Simulation summary

a Ni adatom on Rh(100) was studied in r²SCAN+rVV10 (remark: the program warned about an electronic state), where its energy change on exchange with a surface atom equals 0.329 eV. Within r²SCAN+rVV10, a P adatom on Ru(0001) (remark: this method missed its lab check on barriers) is found to have a hopping diffusion barrier in the easiest direction of 0.492 eV. Within PBEsol ΔSCF on r²SCAN+rVV10 geometries, a surface Si atom (bonded to 2 Si, and to 2 Cl of the adsorbate; 1.2 Å above the adsorbate-free surface's top heavy atom) beside reacted Cl2 (split into 2 × Cl (on Si)) on hydrogen-terminated silicon (110) with one hydrogen atom on each outermost silicon atom (coverage 0.80 per nm²) (remark: other products may be lower) is found to have a core-level Si 2p3/2 binding energy (from the vacuum level of the adsorbate-free surface, calibrated to one measured line) of 105.98 eV and a core-level Si 2p3/2 binding-energy shift (relative to the substrate's own line) of 1.95 eV. Within HSE06+rVV10 on r²SCAN+rVV10 geometries, Cs single atom + V_S(top) + V_S(bottom), nearest pair, in free-standing 1T-TiS2 monolayer (remark: not checked against measurements; the empty opening is metastable; assumes that the spin changes freely) is found to have a barrier to pass through the sheet from where it lands of 3.55 eV. Within r²SCAN+rVV10, an isolated Al adatom on clean β-Si3N4(0001) (remark: the program warned about an electronic state; the surface is metastable, as it has a lower form) is found to have a distance to the nearest N atom (at the easiest hop's saddle) of 1.94 Å, a height above the clean surface's outermost atom (at the easiest hop's saddle) of 0.31 Å, a Bader charge (at the easiest hop's saddle) of 1.87 e and a magnitude of its Hirshfeld spin moment (at the easiest hop's saddle) of 0.52 μB. rhombohedral InGaZnO4 (R3m) with V substituting for 11.1% of the Zn (1.4×10²¹ dopants per cm³) (crystal with Ga and Zn in separate layers, periodic array of neutral dopants, at the undoped r2SCAN lattice, no spin-orbit coupling) was studied in HSE06 on r²SCAN geometries (remark: not checked against measurements), where its theoretical mean energy of the majority-spin V d level in the gap (above the valence band edge) equals 1.51 eV, its theoretical bottom of the majority-spin V d level in the gap (above the valence band edge) equals 1.50 eV, its theoretical top of the majority-spin V d level in the gap (above the valence band edge) equals 1.53 eV, its filling of the majority-spin V d level in the gap equals 100 % and its share on V of the majority-spin V d level in the gap equals 77 %. An O atom (bonded to 3 In and 1 Ga; 3.49 Å from the defect) at interstitial H (charge +1; as a hydroxyl; nearest metals In at 2.5 Å, In at 2.7 Å, In at 2.9 Å, In at 3.2 Å and In at 3.3 Å) in In-Ga-O in the amorphous phase (In:Ga at. ratio 3:1) was studied in HSE06 on r²SCAN geometries (remark: such values missed their lab check; a learned potential made the glass), where its quadrupole coupling C_Q of ¹⁷O equals 1.97 MHz. the oxidation of the Ge–Si bond in the SiGe cluster model GeH2(SiH3)-SiH3 by H2O2 in aqueous solution (2 further explicit waters, etchant at 1 mol/L, multistep oxidation) was studied in r²SCAN-D4/SMD//B3LYP-D4 (remark: this method missed its lab check; ωB97M-V's barriers for Ge and SiGe are far above those from measured etch rates), where its Gibbs energy barrier at 25 °C (largest rise from the reactants or any minimum reached first) equals 105.0 kJ/mol and its log10 of the Eyring rate per bond in s⁻¹ (25 °C, 1 mol/L of etchant) equals -5.6. the bimolecular surface reaction of WCl5 and AlH3Cl adsorbates to WHCl5 and AlH2Cl adsorbates on the (110) face of tungsten was studied in harmonic transition-state theory on rev-vdW-DF2 (remark: this method missed its lab check on barriers; the path's real top is probably higher; only an estimate, as no saddle converged), where its log10 of the forward rate constant in s⁻¹ (200 °C, per site at unit coverages) equals 1.3, its log10 of the forward rate constant in s⁻¹ (300 °C, per site at unit coverages) equals 3.4 and its log10 of the forward rate constant in s⁻¹ (400 °C, per site at unit coverages) equals 4.8. Within PBE0-D3(BJ)//ωB97X-D3(BJ), the gas-phase reaction Al(CH3CH(CH3)O)(CH3)2 + SiCl(OSiH3)3 → Al(CH3CH(CH3)O)(CH3)Cl + Si(CH3)(OSiH3)3 (second reactant: a molecular model of a chloride; surface modeled: silica) (remark: not checked against measurements; another of the model's groups binds in the highest saddle, which may lie too low) is found to have an activation enthalpy at 298 K (from separated reactants, singlet path) of 39.4 kJ/mol. Within RPBE on r²SCAN geometries, Y on Si's site in WSi2 [I4/mmm] (remark: not checked against measurements; may not be converged with the cell's size) is found to have a solution energy (against bulk Y and bulk Si) of 3.32 eV. A Ga atom (bonded to 4 O; 3.09 Å from the defect) at an O vacancy with one H 4.0 Å away (charge -1; as H on metal; the missing O was bonded to 1 Ga and 2 Zn; the metals nearest to the vacant site are Zn at 1.4 Å, Zn at 1.7 Å, Ga at 2.1 Å, Ga at 3.1 Å and Zn at 3.2 Å) in Ga-Zn-O in the amorphous phase (Ga:Zn at. ratio 1:2) was studied in LAK on r²SCAN geometries (remark: such values missed their lab check; a learned potential made the glass; metals trap two of the electrons, and in HSE06 such forms are almost never as stable as charge +1), where its quadrupole coupling C_Q of ⁷¹Ga equals -4.9 MHz. Va_Zn–W_In in InGaZnO4 [P2/m, #10] (Ga and Zn ordered in rows, charge 0, spin 1/2, on the In site with 6 O at a mean 2.19 Å, about C1 symmetry, nucleus: In with 6 O at 2.15 to 2.23 Å, 3.34 Å from the atom with the most spin) was studied in HSE06 (remark: sensitive to the k-mesh), where its quadrupole coupling eQVzz/h of ¹¹⁵In equals 210 MHz, its field-gradient asymmetry η equals 0.57, its net spin on the atom (in its Voronoi cell) equals 0.016 electrons, its net s spin on the atom (in its PAW sphere) equals 0.014 electrons, its net p spin on the atom (in its PAW sphere) equals 0.004 electrons and its net d spin on the atom (in its PAW sphere) equals 0.001 electrons. Within B3LYP-D4/C-PCM with no outer waters, aqueous [Sn(C2HO4)(H2O)3]⁺ (roughly square pyramidal, singlet, ligand bound by 2 carboxyl O, protonated at carboxyl O; ligand, in any protonation state: oxalate) is found to have a highest harmonic wavenumber of 3819 cm-1. Within binary-encounter-Bethe (BEB) theory on G0W0 levels//ωB97X-D3(BJ), gaseous ZrClBr3 (name: tribromochlorozirconium) (remark: not checked against measurements) is found to have a peak total electron-impact ionization cross section of 20.0 Å² and an electron energy at the peak of the ionization cross section of 64 eV. Cr on Al's site at the threading edge (a-type) dislocation in AlN [P63mc, #186] (Burgers vector 1/3⟨11-20⟩, line along [0001], glide plane (1-100), core structure: 4 ring, one defect per 10.0 Å of line) was studied in dielectric-dependent r²SCAN hybrid on r²SCAN geometries (remark: the same calculation in r2SCAN missed its lab check in Si; the clean core has a lower form, which was corrected for), where its binding energy to the dislocation (positive if they attract, charge 0) equals 2.15 eV.